CaSr2Sb2 [P-3m1] by PBEsol (remark: doubtful) → mean high-frequency relative permittivity 10.24, long-wavelength refractive index n<sub>∞</sub> averaged over polarisation directions 3.199
Mg<sub>5</sub>S<sub>3</sub>Se<sub>2</sub> [I-4m2] by r2SCAN+D3(BJ) → mean high-frequency relative permittivity 3.969, long-wavelength refractive index n<sub>∞</sub> averaged over polarisation directions 1.992, birefringence n<sub>∥</sub> − n<sub>⊥</sub> relative to the optic axis -0.002
Cs<sub>4</sub>Ca<sub>2</sub>Te<sub>3</sub>S [Cm] by PBEsol → mean high-frequency relative permittivity 3.993, long-wavelength refractive index n<sub>∞</sub> averaged over polarisation directions 1.998
Na<sub>3</sub>Ag<sub>2</sub>AuF<sub>6</sub> [C2/m] by r²SCAN → mean high-frequency relative permittivity 3.215, long-wavelength refractive index n<sub>∞</sub> averaged over polarisation directions 1.793
In<sub>3</sub>Al<sub>2</sub>P<sub>5</sub> [I-4m2], +1% (001) biaxial strain by PBEsol (remark: doubtful) → mean high-frequency relative permittivity 9.932, long-wavelength refractive index n<sub>∞</sub> averaged over polarisation directions 3.151
KNaYScTe4 [P2/m] by SOGGA (remark: doubtful) → mean high-frequency relative permittivity 8.062, long-wavelength refractive index n<sub>∞</sub> averaged over polarisation directions 2.839
PdAl<sub>2</sub>F<sub>6</sub> [Fm-3m], keeping the PdTl<sub>2</sub>F<sub>6</sub> lattice by r²SCAN (remark: doubtful) → mean high-frequency relative permittivity 3.426, long-wavelength refractive index n<sub>∞</sub> averaged over polarisation directions 1.851
Ga3BP4 [Amm2] by PBEsol (remark: doubtful) → mean high-frequency relative permittivity 11.02, average lattice thermal conductivity at 300 K 33.18 W/(m K), average κ<sub>L</sub> at 300 K (isotopically pure) 34.68 W/(m K), long-wavelength refractive index n<sub>∞</sub> averaged over polarisation directions 3.319